[OFR2] Ge₂PtS₆ (C2/m, monoclinic) (remark: doubtful: it includes the strain energy of another functional's geometry): E_form = -0.4 eV/atom
[HSE12s] Ru₃MoGe₂ (P4/mmm, tetragonal): elastic constant C33 = 450.7 GPa, elastic constant C44 = 62.78 GPa, Poisson's ratio (Voigt–Reuss–Hill average) = 0.346, polycrystalline P-wave velocity = 6.142 km s⁻¹, shear sound speed (polycrystalline) = 2.983 km s⁻¹, Debye temperature from elastic constants = 419.0 K
[r²SCAN] SnZn₂In (Fm3̄m, cubic): calculated energy gap = 0.0 eV
[PBEsol] ordered In₀.₆Ga₀.₄As₀.₈Sb₀.₂ (R3m, rhombohedral) (remark: doubtful): κph ∥ c at 300 K = 4.286 W m⁻¹ K⁻¹